crystal	space group	method	surface energy σ [J/m²]
CaPd$_8$ (2 1 1) surface	I4/mmm	r²SCAN	1.4